First-principles data

crystal; space group; method; remark; highest Γ-point phonon frequency [1/cm]
AuNi2Sn; P4/mmm; N12; without LO-TO splitting; 209
B1 Cu1 O2; I-42d; MACE-MPA-0 (machine-learned potential); without LO-TO splitting; 892